Calculated properties

With BEEF-vdW, we obtain for monoclinic yttrium monosilicide (YSi) (No. 11) a density of electronic states g(E) within roughly 0.4 eV on either side of the Fermi level of 0.541 states/eV per atom.
Calculations on orthorhombic RbLiBr2 (No. 71) (P = 3 GPa) with HSE06 hybrid DFT yield a computed band gap of 5.58 eV.
With DFT (PBEsol), we obtain for Mg2Cd2Te3S (Cm) (remark: doubtful) a relative permittivity εr (electronic contribution, averaged over directions) of 6.720 and a zero-frequency electronic refractive index (directional average) of 2.592.
Calculations on monoclinic HgCd2STe2 (No. 8) with r2SCAN meta-GGA yield a shear sound speed (polycrystalline) of 1.548 km/s and a Debye temperature from elastic constants of 163.6 K.
With MACE-MPA-0 (machine-learned potential), we obtain for monoclinic CsCdClBr2 (No. 11) (remark: without LO-TO splitting) an ω_max(Γ) of 243 cm^-1.
With TM, we obtain for trigonal TaCrSiC3 (No. 156) a formation energy per atom of 0.16 eV per atom.
Calculations on monoclinic Be2Sn2P3Sb (No. 5) (keeping the Be2Sn2P3As lattice) with HSE06 hybrid DFT yield a computed minimum direct band gap of 0.972 eV.
Calculations on H4SnNBr3 (R3) with GAM yield an atomic volume of 24.5 Å³ per atom.